tetragonal FeCrCl₂F₄ in P4₂nm, #102 by r²SCAN+U → volume 14.6 Å³ per atom